compound & case & method & remark & result \\
\hline
Cl-passivated Ge(111) & reaction AsH3(g) + Cl* → AsH2* + HCl(g) (exchange with a surface group; the two bonds swap partners) at a surface Ge atom, 1.25 nm² cell & r²SCAN+rVV10 & not checked against measurements & adsorption energy of the reactant before it reacts (negative values mean binding) -0.10 eV; reaction energy with both reactants and products at infinite separation -0.07 eV; energy of reaction from isolated reactants to adsorbed products, before any product desorbs -0.24 eV; E$_{des}$ (product) 0.17 eV \\
hydroxylated α-Al$_{2}$O$_{3}$(0001) with 15.3 bridging OH/nm² & reaction O-H* + AlEt3 → O-AlEt2* + C2H6 (first ligand exchange), 1.37 nm² cell & ωB97M-V//r²SCAN+rVV10 & not checked against measurements & adsorption energy of the reactant before it reacts (negative values mean binding) -1.85 eV; reaction energy with both reactants and products at infinite separation -2.36 eV; E$_{rxn}$ at the most stable site found (separated products vs. separated reactants) -2.78 eV; energy of reaction from isolated reactants to adsorbed products, before any product desorbs -2.69 eV; E$_{des}$ (product) 0.33 eV \\
clean Si(001)-(2×1) & reaction Si3H8(g) → SiH(SiH3)2* + H* (dissociative adsorption; SiH(SiH3)2 goes to the Ge atom and H to the Si atom) at the two atoms of one dimer (bare Si and bare Ge), 2.36 nm² cell & RPBE//r²SCAN+rVV10 & not checked against measurements & adsorption energy of the reactant before it reacts (negative values mean binding) 0.14 eV; reaction energy with the separated reactants as the zero of energy, to the product -1.17 eV \\
otherwise H-covered Si(001)-2×1 with rebonded SB steps & reaction H2S(g) → SH* + H* (dissociative adsorption) at two neighbouring rebonded atoms at a step's foot (bare Si and bare Si), 4.73 nm² cell & HSE06-D3(BJ)//r²SCAN+rVV10 & not checked against measurements & adsorption energy of the reactant before it reacts (negative values mean binding) -0.67 eV; reaction energy with the separated reactants as the zero of energy, to the product -2.91 eV \\